Within optB88-vdW, a Ti_Bi center (site 2 of 2) in ZnBi₂SnO₆ (R3, No. 146) (substituted fraction x = 1/8) is found to have a cell spin magnetic moment of 1 μ_B and a maximum site-projected spin moment of 0.755 μ_B.

The (11-20) surface of InGaNAs (R3m) (5.6 Å film) was studied in PET-MAD-S 1.6 (machine-learned potential), where its specific surface energy equals 0.80 J m-2.